Computed values

Formula; Case; Method; Remark; Result
the aqueous equilibrium [Fe(H2O)6]³⁺ + C6H18N4 ⇌ [Fe(C6H19N4)(OH)(H2O)2]³⁺ + 3 H2O; ligand, in any protonation state: triethylenetetramine; PBE0-D3(BJ)/SMD//B3LYP-D4 with no outer waters; "the same calculation in ωB97M-V/SMD missed its lab check; the method's mean absolute error on like measurements is 10.0 log units"; log₁₀ K_bind (25 °C) 39.0
reaction [Pt(C3H2O4)(H2O)2] + C3H2O4²⁻ ⇌ [Pt(C3H2O4)2]²⁻ + 2 H2O in aqueous solution; ligand, in any protonation state: malonate; PBE0-D3(BJ)/SMD//B3LYP-D4 with 12 explicit outer waters; "the same calculation in ωB97M-V/SMD missed its lab check; the method's mean absolute error on like measurements is 3.3 log units"; log₁₀ K_bind (25 °C) 6.7
the aqueous equilibrium [Rh(NH3)(H2O)5]³⁺ + NH3 ⇌ [Rh(NH3)2(H2O)4]³⁺ + H2O; -; ωB97M-V/SMD//B3LYP-D4 with 12 explicit outer waters plus a DLPNO-CCSD(T) correction found without them; "the same calculation in ωB97M-V/SMD missed its lab check; the method's mean absolute error on like measurements is 2.3 log units"; log₁₀ K_bind (25 °C) 11.0
[Ti(H2O)6]^3+ + H2PO4^- <=> [Ti(H2PO4)(H2O)5]^2+ + H2O (aqueous); ligand, in any protonation state: phosphate; PBE0-D3(BJ)/SMD//B3LYP-D4 with 12 explicit outer waters; "the same calculation in ωB97M-V/SMD missed its lab check; the method's mean absolute error on like measurements is 3.3 log units"; log₁₀ K_bind (25 °C) 0.5
reaction [Pd(C3H2O4)(H2O)2] + C3H2O4²⁻ ⇌ [Pd(C3H2O4)2]²⁻ + 2 H2O in aqueous solution; ligand, in any protonation state: malonate; ωB97M-V/C-PCM//B3LYP-D4 with no outer waters; the same calculation in ωB97M-V/SMD missed its lab check; log₁₀ K_bind (25 °C) 22.2
reaction [Co(C6H5N3)(H2O)5]²⁺ + C6H5N3 ⇌ [Co(C6H5N3)2(H2O)4]²⁺ + H2O in aqueous solution; ligand, in any protonation state: benzotriazole; LC-ωPBE-D3(BJ)/SMD//B3LYP-D4 with no outer waters; "the same calculation in ωB97M-V/SMD missed its lab check; the method's mean absolute error on like measurements is 10.4 log units"; log₁₀ K_bind (25 °C) 3.0
reaction [Fe(C3H4N2)(H2O)5]²⁺ + C3H4N2 ⇌ [Fe(C3H4N2)2(H2O)4]²⁺ + H2O in aqueous solution; ligand, in any protonation state: pyrazole; ωB97M-V/C-PCM//B3LYP-D4 with no outer waters; the same calculation in ωB97M-V/SMD missed its lab check; log₁₀ K_bind (25 °C) 0.2
the aqueous equilibrium [Pb(CH2N5)(H2O)4]⁺ + CH2N5⁻ ⇌ [Pb(CH2N5)2(H2O)3] + H2O; ligand, in any protonation state: 5-aminotetrazolate; r2SCAN-D4/SMD//B3LYP-D4 with no outer waters; "the same calculation in ωB97M-V/SMD missed its lab check; the method's mean absolute error on like measurements is 10.1 log units"; log₁₀ K_bind (25 °C) 1.4
complexation equilibrium [FeI(H2O)5]²⁺ + I⁻ ⇌ [FeI2(H2O)4]⁺ + H2O in water; -; r2SCAN-D4/SMD//B3LYP-D4 with 12 explicit outer waters; "the same calculation in ωB97M-V/SMD missed its lab check; the method's mean absolute error on like measurements is 2.9 log units"; log₁₀ K_bind (25 °C) -4.5
formation of [Ag(C3H4N2)2]⁺ from [Ag(C3H4N2)(H2O)2]⁺ and C3H4N2 in water with loss of 2 H2O; ligand, in any protonation state: pyrazole; PBE0-D3(BJ)/SMD//B3LYP-D4 with 12 explicit outer waters; "the same calculation in ωB97M-V/SMD missed its lab check; the method's mean absolute error on like measurements is 3.3 log units"; log₁₀ K_bind (25 °C) 4.1
reaction [Zn(NH2OH)2(H2O)4]²⁺ + NH2OH ⇌ [Zn(NH2OH)3(H2O)3]²⁺ + H2O in aqueous solution; ligand, in any protonation state: hydroxylamine; ωB97M-V/SMD//B3LYP-D4 with no outer waters; "this method missed its lab check; the method's mean absolute error on like measurements is 9.3 log units; a structure keeps a stray imaginary mode"; "log₁₀ K_bind (25 °C) 1.6; ΔG°_rxn(25 °C) -9.0 kJ mol⁻¹"
aqueous-phase ligand exchange [Au(C3H4N2)(OH)] + C3H3N2⁻ ⇌ [Au(C3H3N2)2]⁻ + H2O; ligand, in any protonation state: imidazole; r2SCAN-D4/SMD//B3LYP-D4 with no outer waters; "the same calculation in ωB97M-V/SMD missed its lab check; the method's mean absolute error on like measurements is 10.1 log units"; log₁₀ K_bind (25 °C) 10.3
aqueous complexation reaction [Fe(H2O)6]³⁺ + C9H6NO⁻ = [Fe(C9H6NO)(H2O)4]²⁺ + 2 H2O; ligand, in any protonation state: 8-hydroxyquinolinate; ωB97M-V/C-PCM//B3LYP-D4 with no outer waters; "the same calculation in ωB97M-V/SMD missed its lab check; a ligand is largely a radical, so the oxidation state is only formal"; log₁₀ K_bind (25 °C) 42.3
the aqueous equilibrium [Hg(C2H3N3)(H2O)5]²⁺ + C2H3N3 ⇌ [Hg(C2H3N3)2(H2O)3]²⁺ + 2 H2O; ligand, in any protonation state: 1,2,4-triazole; ωB97M-V/C-PCM//B3LYP-D4 with no outer waters; "the same calculation in ωB97M-V/SMD missed its lab check; a structure keeps a stray imaginary mode"; log₁₀ K_bind (25 °C) 5.7
aqueous complex formation ([Co(CH2N5)(H2O)5]^2+ + CH2N5^- = [Co(CH2N5)(CH3N5)(OH)(H2O)3]^+ + H2O); ligand, in any protonation state: 5-aminotetrazolate; r2SCAN-D4/SMD//B3LYP-D4 with no outer waters; "the same calculation in ωB97M-V/SMD missed its lab check; the method's mean absolute error on like measurements is 10.1 log units; a ligand is largely a radical, so the oxidation state is only formal"; log₁₀ K_bind (25 °C) 18.2
ligand-exchange equilibrium [Mo(H2O)6]³⁺ + SO4²⁻ ⇄ [Mo(SO4)(H2O)5]⁺ + H2O in aqueous medium; ligand, in any protonation state: sulfate; PBE0-D3(BJ)/SMD//B3LYP-D4 with no outer waters; "the same calculation in ωB97M-V/SMD missed its lab check; the method's mean absolute error on like measurements is 10.0 log units"; log₁₀ K_bind (25 °C) 18.7